Q: What does r2SCAN give for ScTi3 (P63/mmc)?
A: The unscreened Drude plasma energy is 3.13 eV, the unscreened plasma energy (minimum over polarisation directions) is 2.93 eV, the energy of the lowest plasmon mode is 6.49 eV, the fraction of incident sunlight absorbed by an opaque specimen is 41 %, the visible light transmittance of a 10 nm film is 18 % and the hyperbolic bandwidth is 0.00 eV.

Task: estimate the r2SCAN result for ScCuSi<sub>2</sub> (Cmcm).
Answer: unscreened Drude plasma energy 3.53 eV, unscreened plasma energy (minimum over polarisation directions) 3.20 eV, energy of the lowest plasmon mode 17.32 eV, plasmonic quality factor −ε<sub>1</sub>/ε<sub>2</sub> at 633 nm 0.07, fraction of incident sunlight absorbed by an opaque specimen 40 % and visible light transmittance of a 10 nm film 21 %

Task: estimate the r2SCAN result for Sr<sub>2</sub>Ni<sub>3</sub>RhSn<sub>4</sub> (P-4m2).
Answer: unscreened Drude plasma energy 4.18 eV, unscreened plasma energy (minimum over polarisation directions) 3.10 eV, energy of the lowest plasmon mode 12.59 eV, plasmonic quality factor −ε<sub>1</sub>/ε<sub>2</sub> at 633 nm 0.50, fraction of incident sunlight absorbed by an opaque specimen 39 % and visible light transmittance of a 10 nm film 39 %

Q: What does r2SCAN give for La<sub>3</sub>Rh<sub>2</sub>Pd<sub>2</sub>Ge<sub>4</sub> (Immm)?
A: The unscreened Drude plasma energy is 2.77 eV, the unscreened plasma energy (minimum over polarisation directions) is 2.38 eV, the energy of the lowest plasmon mode is 12.95 eV, the fraction of incident sunlight absorbed by an opaque specimen is 49 %, the visible light transmittance of a 10 nm film is 35 % and the hyperbolic bandwidth is 0.00 eV.

Task: estimate the r2SCAN result for Fe<sub>3</sub>Ni<sub>2</sub>Pd (Cmmm).
Answer: unscreened Drude plasma energy 6.71 eV, unscreened plasma energy (minimum over polarisation directions) 6.58 eV, plasmonic quality factor −ε<sub>1</sub>/ε<sub>2</sub> at 633 nm 0.28, fraction of incident sunlight absorbed by an opaque specimen 34 %, visible light transmittance of a 10 nm film 19 % and hyperbolic bandwidth 0.00 eV

Task: estimate the r2SCAN result for Pd<sub>9</sub>Au<sub>2</sub>Sb (P4/mmm).
Answer: unscreened Drude plasma energy 3.31 eV, energy of the lowest plasmon mode 21.37 eV, plasmonic quality factor −ε<sub>1</sub>/ε<sub>2</sub> at 633 nm 0.54, fraction of incident sunlight absorbed by an opaque specimen 32 %, visible light transmittance of a 10 nm film 25 % and hyperbolic bandwidth 0.00 eV

Q: What does r2SCAN give for SrMnCoP<sub>2</sub> (I-4m2)?
A: The unscreened Drude plasma energy is 2.77 eV, the unscreened plasma energy (minimum over polarisation directions) is 2.68 eV, the energy of the lowest plasmon mode is 16.37 eV, the fraction of incident sunlight absorbed by an opaque specimen is 58 %, the visible light transmittance of a 10 nm film is 38 % and the hyperbolic bandwidth is 0.00 eV.

Task: estimate the r2SCAN result for Mg<sub>6</sub>Rh<sub>2</sub>Ir (P-3m1).
Answer: unscreened Drude plasma energy 4.84 eV, unscreened plasma energy (minimum over polarisation directions) 4.03 eV, energy of the lowest plasmon mode 14.64 eV, plasmonic quality factor −ε<sub>1</sub>/ε<sub>2</sub> at 633 nm 0.45, fraction of incident sunlight absorbed by an opaque specimen 39 % and visible light transmittance of a 10 nm film 32 %